First-principles data

With DD-PBE0, we obtain for interstitial O in a non-crystalline In-Ga-Zn mixed oxide (In:Ga:Zn = 2:3:1 by moles of metal) (at a site where it rests at charge 0 as a peroxide ion, with O bonded to Ga at 1.91 Å, In at 2.13 Å, and O bonded to Zn at 2.05 Å, In at 2.25 Å, In at 2.62 Å) (remark: a learned potential made the glass; not checked against measurements, and a related check on crystals missed; a single hole may be bound too weakly; one site in one model) a correlation energy U including structural relaxation of -0.67 eV.

Calculations on the reaction [C4H7O]* + Hf(NMe2)4 → NMe2* + [C4H7O]Hf(NMe2)3* (Hf(NMe2)4 = tetrakis(dimethylamido)hafnium) at a full inhibitor layer of butanal (bound by butanal → C4H7O* + ½ H2; 3.8 per nm²) on pristine Ru(0001) (surface cell area 1.57 nm², p = 10 Pa) with transition-state theory on optB88-vdW//r²SCAN+rVV10 (remark: not checked against measurements; from a constrained structure, not a true saddle; the product can fall back, so it assumes a further step that takes 1 s; with estimated vibrations) yield a log₁₀ of the net reaction rate per surface site (s⁻¹) at 150 °C, side reactions ignored of -14.5, a log₁₀ of the net reaction rate per surface site (s⁻¹) at 250 °C, side reactions ignored of -15.6 and a log₁₀ of the net reaction rate per surface site (s⁻¹) at 350 °C, side reactions ignored of -16.3.

Calculations on oxygen vacancy, low-density amorphous InGaZnO$_4$, 5.24 g/cc (Fermi level at the conduction band edge, relative to ½O$_2$) with HISS (remark: a learned potential made the glass; not checked against measurements) yield a std. dev. over samples of E$_f$ at the most stable site, charge +2 of 0.32 eV and a std. dev. over samples of E$_f$ at the most stable site, charge 0 of 0.17 eV.

With r²SCAN+rVV10, we obtain for the reaction Al* + F* + SiCl4(g) → AlCl* + SiFCl3(g) at a top Al atom (originally bonded to 5 F) on glassy AlF$_3$ (1.39 nm² surface cell) (remark: not checked against measurements; one site of one small amorphous model) a ΔE of ligand uptake of -0.22 eV.

With PBEsol, we obtain for polar orthorhombic (Pca21) ZrO2 with K on 6.25% of the cation sites and compensating vacancies on 4.69% of the O sites (stress-free, one quasi-random Zr30K2O61 cell) (remark: a more distorted form of the stress-free polar phase is lower) a mean static relative permittivity at constant strain of 25.6, an ε$_a$ at fixed strain (static, long axis) of 22.8, a static dielectric constant along b at fixed strain of 26.6 and a static dielectric constant parallel to the polarization axis c at constant strain of 27.3.

With ωB97M-V//ωB97X-D3(BJ), we obtain for the gas-phase dissociation GeCl2(NEt2) → GeCl(NEt2) + Cl (remark: not checked against measurements) an energy required to break the bond at T = 0 K of 1.95 eV.

With transition-state theory on HSE06-D3(BJ)//r²SCAN+rVV10, we obtain for MoOCl4 adsorbed on hydroxylated m-ZrO$_2$($\bar{1}$11) with 4.5 bridging OH/nm² (1.33 nm² supercell) (remark: not checked against measurements; includes a rearrangement of the surface) a molecular desorption activation energy from the local Arrhenius slope at 250 °C of 2.68 eV, a log10 of the first-order rate constant for molecular desorption in s⁻¹ at 150 °C of -13.6, a log10 of the first-order rate constant for molecular desorption in s⁻¹ at 250 °C of -7.5, a log10 of the first-order rate constant for molecular desorption in s⁻¹ at 350 °C of -3.3 and a log10 of the first-order rate constant for molecular desorption in s⁻¹ at 450 °C of -0.4.

Calculations on the aqueous-phase reaction of HF and CH3COOH with the silicon cluster model SiH$_2$(SiH$_3$)-SiH$_3$ that breaks the Si–Si bond (associative mechanism, 3 additional explicit waters, preformed etchant complex at 1 mol/L) with ωB97M-V/C-PCM//B3LYP-D4 (remark: this method missed its lab check; in ωB97M-V/SMD it lies below a neighboring minimum, so is no barrier from that side) yield a Gibbs activation energy ΔG‡ of TS1 measured from the separate reactants (3 H transfers with formation of the Si-F bond, 25 °C) of 97.5 kJ mol⁻¹.